Simulation summary

Crystal & Space group & System & Functional & Remark & Result \\
\hline
fergusonite LuNbO4 & C2/c & on the lattice of DyNbO4 & PBEsol & - & compression modulus 137 GPa \\
Zn$_{3}$HfSnO$_{7}$ & I4mm & - & MS-PBEl & - & calculated E$_{g}$ 0.00 eV \\
CdZnSnO$_{4}$ & Pmma & ε_[001] = -2%, uniaxial & r2SCAN & - & calculated E$_{g}$ 1.16 eV \\
ReWCr$_{10}$ & P$\bar{1}$ & biaxially strained by +3% in the (001) plane & r²SCAN+rVV10 & - & volume per atom 12.4 Å³/atom \\
Mg$_{2}$CuScS$_{4}$ & I$\bar{4}$2m & - & optB88-vdW & - & m$_{h}$* (harmonic average over directions) 1.947 mₑ \\
Ti$_{2}$Co & I4/mcm & - & RPA@r²SCAN & - & ΔH$_{f}$ -0.18 eV/atom \\
CrNi6As & P4/mmm & - & r2SCAN & - & ΔH$_{f}$ -0.07 eV/atom \\
Nb2MoO8 & Cmm2 & -3.6% uniaxial strain along [010] & GW (G₀W₀@r²SCAN) & - & calculated E$_{g}$ 2.81 eV \\
Ba$_{2}$AuP & R3m & - & PBEsol & doubtful & m$_{h}$* (harmonic average over directions) 1.910 mₑ \\
V$_{4}$N & Pm$\bar{3}$m & biaxially strained by -1% in the (110) plane & HSE06 & - & volume per atom 11.9 Å³/atom \\
MgPt$_{2}$ & Pnma & - & EAM (force field) & without LO-TO splitting & highest-frequency Γ mode without LO–TO splitting 441 1/cm \\
CaZrN$_{2}$ & R$\bar{3}$m & P2/m ordering, 50% unlike pairs & r2SCAN & - & total-energy difference E − E(ordered R$\bar{3}$m) 0.000 meV/atom \\